Calculated properties

According to r²SCAN on HSE06 geometries, Mg_{Si} in 4H-SiC (4H polytype, charge 0, spin 1, on the quasi-cubic site of Si, about Cs symmetry, nucleus: C with 4 Si at 1.88 to 1.90 Å, 5.47 Å from the atom with the most spin, mean of 2 alike) (remark: in a test radical the isotropic part was over 25% off the all-electron value) has a carbon-13 contact hyperfine coupling of 7.56 MHz and a b(¹³C) (where A∥ = a + 2b) of 4.67 MHz.
At the HSE level, Cu_{C} in diamond (C) (charge +1, spin 1, about C3v symmetry, nucleus: C with 4 C at 1.53 to 1.55 Å, 3.86 Å from the atom with the most spin, mean of 3 alike) shows a carbon-13 contact hyperfine coupling of 10.3 MHz, a b(¹³C) (where A∥ = a + 2b) of 2.03 MHz, a Voronoi atomic spin population ρ of 0.028 electrons, a s-projected spin magnetization within the atom's PAW sphere of 0.003 electrons and an atomic p spin population ρp (PAW sphere) of 0.019 electrons.